{"compound": "MgO", "space_group": "Fm-3m", "system": "Zr on Mg's site", "method": "DFT-HSE06", "ZPL (h⁺ capture at q = +1) [eV]": 4.89, "relaxation energy for hole capture in charge state +1 [eV]": 1.25, "⟨ħω⟩ (h⁺ capture, initial q = +1) [meV]": 81, "lower limit of the Huang-Rhys parameter for hole capture at q = +1": 15.4, "crossing-point barrier for nonradiative multiphonon hole capture by the center in charge state +1 [eV]": 2.64, "luminescence band maximum for radiative capture of a hole by the defect with charge +1 [eV]": 3.64}
{"compound": "MgSrSi2", "space_group": "Pnma", "system": "(100) facet, outermost layer Si, subsurface Sr", "method": "DFT-r2SCAN", "outward relaxation of surface Si atoms relative to the slab center [angstrom]": -0.08}
{"compound": "Al4AuScGe2", "space_group": "R-3m", "system": "(10-11) facet, outermost layer half a plane of Sc, subsurface Al", "method": "DFT-r2SCAN", "electron work function [eV]": 3.91}
{"compound": "InTm2Na3Se6", "space_group": "C2/m", "system": "In_Tm, in the growth that favours it most", "method": "r²SCAN+rVV10 with HSE06 band edges", "formation energy with the Fermi level at midgap [eV]": 0.02}
{"compound": "h-boron nitride", "space_group": "P6_3/mmc", "system": "C_B-N_B associate", "method": "DFT-r2SCAN", "pairing energy (C_B[+] + N_B[+] ⇌ (C_B–N_B)[2+], energy released on pairing) [eV]": -1.53, "pairing energy (C_B[+] + N_B[0] ⇌ (C_B–N_B)[+], energy released on pairing) [eV]": -0.18, "pairing energy (C_B[0] + N_B[0] ⇌ (C_B–N_B)[0], energy released on pairing) [eV]": 0.74}
{"compound": "CsNa8B21O36", "space_group": "I-4", "system": "interstitial Na, in the growth that favours it most", "method": "r²SCAN with HSE06 band edges", "remark": "further charges may be stable", "formation energy with the Fermi level at midgap [eV]": -0.39}
{"compound": "Sn2TeSe3", "space_group": "Pm", "system": "(20-1) facet, outermost layer Se, subsurface Te, from the bulk band edges", "method": "r²SCAN+rVV10", "CBM depth below vacuum [eV]": 5.28}
{"compound": "platinum disulfide (PtS2)", "space_group": "R-3m", "system": "Cl_S", "method": "r²SCAN+rVV10 with HSE06 band edges", "number of singly occupied orbitals in the +1 charge state": 0.00, "number of singly occupied orbitals in the 0 charge state": 1}